{"formula": "cubic ZIS", "sg": "Fd3̄m", "xc": "r2SCAN", "mean on site force constant (Zn) [N/m]": 79, "mean on site force constant (In) [N/m]": 130, "mean on site force constant (S) [N/m]": 125}
{"formula": "BaCo₂Ge₂", "sg": "I4/mmm", "xc": "r2SCAN", "mean on site force constant (Ba) [N/m]": 65, "mean on site force constant (Co) [N/m]": 144, "mean on site force constant (Ge) [N/m]": 147}
{"formula": "MgPt₅As", "sg": "P4/mmm", "xc": "r2SCAN", "mean on site force constant (Mg) [N/m]": 98, "mean on site force constant (Pt) [N/m]": 169, "mean on site force constant (As) [N/m]": 171}
{"formula": "CuPdF₄", "sg": "P2₁/c", "xc": "r²SCAN+rVV10", "mean on site force constant (Cu) [N/m]": 238, "mean on site force constant (Pd) [N/m]": 356, "mean on site force constant (F) [N/m]": 137}
{"formula": "NH4MnAs3S6", "sg": "R3", "xc": "r2SCAN", "mean on site force constant (N) [N/m]": 1016, "mean on site force constant (H) [N/m]": 255, "mean on site force constant (Mn) [N/m]": 70, "mean on site force constant (As) [N/m]": 185, "mean on site force constant (S) [N/m]": 117}
{"formula": "RhSeF", "sg": "C2/m", "xc": "r²SCAN+rVV10", "mean on site force constant (Rh) [N/m]": 305, "mean on site force constant (Se) [N/m]": 212, "mean on site force constant (F) [N/m]": 87}
{"formula": "AuGeSiP₃", "sg": "Cm", "xc": "r2SCAN", "mean on site force constant (Au) [N/m]": 88, "mean on site force constant (Ge) [N/m]": 193, "mean on site force constant (Si) [N/m]": 209, "mean on site force constant (P) [N/m]": 191}
{"formula": "cuprostibite (dicopper antimonide)", "xc": "r2SCAN", "mean on site force constant (Cu) [N/m]": 71, "mean on site force constant (Sb) [N/m]": 104}
{"formula": "Cu₆ZrWS₈", "sg": "F4̄3m", "xc": "r2SCAN", "mean on site force constant (Cu) [N/m]": 75, "mean on site force constant (Zr) [N/m]": 378, "mean on site force constant (W) [N/m]": 482, "mean on site force constant (S) [N/m]": 156}
{"formula": "Bi2AlCrO6", "sg": "R3", "xc": "r²SCAN+U", "mean on site force constant (Bi) [N/m]": 178, "mean on site force constant (Al) [N/m]": 265, "mean on site force constant (Cr) [N/m]": 359, "mean on site force constant (O) [N/m]": 185}
{"formula": "SrZnCoF6", "sg": "P-31c", "xc": "r²SCAN+U", "mean on site force constant (Sr) [N/m]": 122, "mean on site force constant (Zn) [N/m]": 184, "mean on site force constant (Co) [N/m]": 217, "mean on site force constant (F) [N/m]": 97}
{"formula": "Ca2Pt2Ga", "sg": "C2/c", "xc": "r2SCAN", "mean on site force constant (Ca) [N/m]": 70, "mean on site force constant (Pt) [N/m]": 118, "mean on site force constant (Ga) [N/m]": 112}
{"formula": "BaPt(BO3)2", "sg": "R-3", "xc": "r2SCAN", "mean on site force constant (Ba) [N/m]": 98, "mean on site force constant (Pt) [N/m]": 709, "mean on site force constant (B) [N/m]": 592, "mean on site force constant (O) [N/m]": 344}
{"formula": "Zr₆Ni₁₆Ge₇", "sg": "Fm3̄m", "xc": "r2SCAN", "mean on site force constant (Zr) [N/m]": 153, "mean on site force constant (Ni) [N/m]": 136, "mean on site force constant (Ge) [N/m]": 189}
{"formula": "BaYCoMnO5", "sg": "Cm", "xc": "r²SCAN+U", "mean on site force constant (Ba) [N/m]": 93, "mean on site force constant (Y) [N/m]": 160, "mean on site force constant (Co) [N/m]": 212, "mean on site force constant (Mn) [N/m]": 271, "mean on site force constant (O) [N/m]": 127}
{"formula": "Mn2PtS6", "sg": "C2/m", "xc": "r²SCAN+rVV10", "mean on site force constant (Mn) [N/m]": 203, "mean on site force constant (Pt) [N/m]": 342, "mean on site force constant (S) [N/m]": 148}
{"formula": "ZnCrRhO₄", "sg": "Imma", "xc": "r²SCAN+U", "mean on site force constant (Zn) [N/m]": 159, "mean on site force constant (Cr) [N/m]": 358, "mean on site force constant (Rh) [N/m]": 530, "mean on site force constant (O) [N/m]": 247}
{"formula": "Na₅OsO₆", "sg": "C2/m", "xc": "r2SCAN", "mean on site force constant (Na) [N/m]": 72, "mean on site force constant (Os) [N/m]": 746, "mean on site force constant (O) [N/m]": 189}
{"formula": "AgAu₂O₄", "sg": "I4₁/a", "xc": "r2SCAN", "mean on site force constant (Ag) [N/m]": 134, "mean on site force constant (Au) [N/m]": 465, "mean on site force constant (O) [N/m]": 218}
{"formula": "PdCrO₂ delafossite", "xc": "r²SCAN+U", "mean on site force constant (Pd) [N/m]": 204, "mean on site force constant (Cr) [N/m]": 381, "mean on site force constant (O) [N/m]": 278}
{"formula": "Y₃Au₃Sb₄", "sg": "I4̄3d", "xc": "r2SCAN", "mean on site force constant (Y) [N/m]": 80, "mean on site force constant (Au) [N/m]": 110, "mean on site force constant (Sb) [N/m]": 113}
{"formula": "MnAsO₄ (manganese(III) arsenate)", "sg": "P2₁/c", "xc": "r²SCAN+U", "mean on site force constant (Mn) [N/m]": 318, "mean on site force constant (As) [N/m]": 741, "mean on site force constant (O) [N/m]": 274}
{"formula": "CsCl-type potassium fluoride", "xc": "r2SCAN", "mean on site force constant (K) [N/m]": 51, "mean on site force constant (F) [N/m]": 43}
{"formula": "ZnNiF₅", "sg": "C2/c", "xc": "r²SCAN+U", "mean on site force constant (Zn) [N/m]": 164, "mean on site force constant (Ni) [N/m]": 477, "mean on site force constant (F) [N/m]": 133}
{"formula": "SrAl₂Cl₈ (strontium tetrachloroaluminate)", "sg": "P2/c", "xc": "r²SCAN+rVV10", "mean on site force constant (Sr) [N/m]": 70, "mean on site force constant (Al) [N/m]": 266, "mean on site force constant (Cl) [N/m]": 95}
{"formula": "BaNdInO₄", "sg": "P2₁/c", "xc": "r2SCAN", "mean on site force constant (Ba) [N/m]": 91, "mean on site force constant (Nd) [N/m]": 230, "mean on site force constant (In) [N/m]": 284, "mean on site force constant (O) [N/m]": 139}
{"formula": "Ba3Mn2HfO9", "sg": "P63/mmc", "xc": "r²SCAN+U", "mean on site force constant (Ba) [N/m]": 110, "mean on site force constant (Mn) [N/m]": 436, "mean on site force constant (Hf) [N/m]": 354, "mean on site force constant (O) [N/m]": 183}
{"formula": "RbCdAuS₂", "sg": "Pcca", "xc": "r²SCAN+rVV10", "mean on site force constant (Rb) [N/m]": 26, "mean on site force constant (Cd) [N/m]": 86, "mean on site force constant (Au) [N/m]": 122, "mean on site force constant (S) [N/m]": 119}
{"formula": "1T-tantalum carbosulfide", "sg": "P3̄m1", "xc": "r²SCAN+rVV10", "mean on site force constant (Ta) [N/m]": 257, "mean on site force constant (C) [N/m]": 256, "mean on site force constant (S) [N/m]": 183}
{"formula": "Sr₃Al₂TiO₉", "sg": "P3̄m1", "xc": "r2SCAN", "mean on site force constant (Sr) [N/m]": 98, "mean on site force constant (Al) [N/m]": 228, "mean on site force constant (Ti) [N/m]": 163, "mean on site force constant (O) [N/m]": 167}
{"formula": "ordered Sc₄.₅Al₁.₅N", "sg": "P3̄m1", "xc": "r2SCAN", "mean on site force constant (Sc) [N/m]": 121, "mean on site force constant (Al) [N/m]": 85, "mean on site force constant (N) [N/m]": 172}
{"formula": "KScSeS", "sg": "R3m", "xc": "r2SCAN", "mean on site force constant (K) [N/m]": 41, "mean on site force constant (Sc) [N/m]": 114, "mean on site force constant (Se) [N/m]": 100, "mean on site force constant (S) [N/m]": 96}